Calculated properties

formula  symmetry  system  theory  remark  result  experiment
Ti₂NbWCo₄Al₄  Cm, No. 8  -  r²SCAN  -  formation energy from the elements -0.25 eV per atom  -
lead zirconium tin oxide Pb₂ZrSnO₆  Pm, No. 6  -  SevenNet-l3i5 (machine-learned potential)  -  cell volume per atom 14.8 Å³/atom  -
Cu3Ag2Zn  Cmmm  on the lattice of Au3Ag2Zn  r²SCAN  -  mean nearest-neighbour distance 2.774 angstrom; average distance from the Cu site to its 12 nearest neighbors 2.884 angstrom  -
HMnOI  Pmc2₁, No. 26  (010) in-plane biaxial strain of -1%  r²SCAN  -  hole effective mass (harmonic mean over directions) 0.529 m_e; highest spin magnetic moment among all atomic sites 4.521 μB; strain energy per atom 0.989 meV atom⁻¹; mean biaxial stress (tension positive) -0.740 GPa  -
magnesium silver zinc sulfide MgAgZn₂S₄  Ama2, No. 40  -  r²SCAN  -  cell volume per atom 21.1 Å³/atom  -
Ti₃Ag₃Au intermetallic  Cmmm, No. 65  (010) in-plane biaxial strain of -1.6%  PBEsol  -  cell volume per atom 16.2 Å³/atom  -
Ba₂Pd₆GeAs  R3̄m, No. 166  -  HSE06  -  formation energy from the elements -0.84 eV per atom  -
rutile TaO2  P42/mnm  -1.2% biaxial strain in the (110) plane  optB88-vdW  -  electronic DOS in a window of about ±0.2 eV centered on the Fermi energy 0.365 states/eV per atom  -
CaGaAl  P63/mmc  -  PBEsol  -  formation energy from the elements -0.38 eV per atom  -
Sc₂Cr₂CSi₂  C2/m, No. 12  -  mBEEF  doubtful: it includes the strain energy of another functional's geometry  formation energy from the elements -0.47 eV per atom  -
zirconium cobalt nickel silicide Zr₂Co₃NiSi₄  C222, No. 21  -  PBEsol  doubtful  electronic DOS in a window of about ±0.2 eV centered on the Fermi energy 0.606 states/eV per atom  -
francium zinc phosphide Fr₄ZnP₂  R3̄m, No. 166  -  r²SCAN+SOC  -  cell volume per atom 45.1 Å³/atom  -
tin oxide SnO₂  Fd3̄m, No. 227  -  PBEsol  -  computed energy band gap 1.94 eV  SnO2 (P42/mnm): band gap 3.47 eV (298 K)
lutetium scandium niobium oxide Lu₂ScNbO₇  Cmcm, No. 63  -  PBEsol  -  hole effective mass (harmonic mean over directions) 3.639 m_e  -
AcInOTe2  P4/nmm  -  HSE06  -  formation energy from the elements -1.72 eV per atom  -
OsS₂Cl₁₂  C2/m, No. 12  -  rVV10  -  calculated density 2.914 g/cm^3; mean nearest-neighbour distance 2.211 angstrom; lattice parameter along the a axis 13.01 angstrom; lattice constant b 10.60 angstrom; unit cell dimension c 5.916 angstrom; conventional unit cell angle β 108.4 degrees  -